First-principles data

Calculations on rhombohedral Li₂Pb₂TeSe₂ (space group #166) with r2SCAN+rVV10 yield an energy of formation of -0.91 eV/atom.